Ba3Zr2S7 (space group I4/mmm), (001) surface, ending in S over Ba; r2SCAN+rVV10; lowest empty surface level below the bottom of the conduction band 0.15 eV; isotropic surface stress f (tensile positive) 0.5 N/m
Sr6Bi2AsP (space group P21/c), (010) surface, ending in 2 Sr over Bi; r2SCAN+rVV10; lowest empty surface level below the bottom of the conduction band 0.18 eV; isotropic surface stress f (tensile positive) 0.0 N/m
Ba₃MgGeN₄ (space group No. 52), (100)-oriented surface, 2 Ba termination above 2 N and 2 N; DFT-r2SCAN (remark: The ionisation energy lies outside the usual range, so it may be wrong); lowest empty surface level below the bottom of the conduction band 1.59 eV; isotropic surface stress f (tensile positive) 0.9 N/m
anti-Ruddlesden-Popper Ca₄P₂O, (103)-oriented surface, half a plane of Ca termination above P; DFT-r2SCAN; lowest empty surface level below the bottom of the conduction band 0.57 eV; isotropic surface stress f (tensile positive) 0.0 N/m
ordered GaSb₀.₅P₀.₅ (space group No. 122), (110)-oriented surface, Ga termination above SbP; DFT-r2SCAN; lowest empty surface level below the bottom of the conduction band 0.28 eV; isotropic surface stress f (tensile positive) 0.4 N/m
trithorium tetranitride (Th₃N₄) (space group No. 166), (101̄1)-oriented surface, N termination above Th; DFT-r2SCAN; lowest empty surface level below the bottom of the conduction band 1.39 eV; isotropic surface stress f (tensile positive) -1.3 N/m
dolomite-type MnSn(BO₃)₂, (0001)-oriented surface, half a plane of Mn termination above BO₃; r2SCAN+U; lowest empty surface level below the bottom of the conduction band 0.59 eV; isotropic surface stress f (tensile positive) -2.6 N/m
Ba3P2 (space group Ia-3), (111) surface, ending in 3 Ba over 3 Ba and 3 Ba; r2SCAN+rVV10; lowest empty surface level below the bottom of the conduction band 0.28 eV; isotropic surface stress f (tensile positive) 0.5 N/m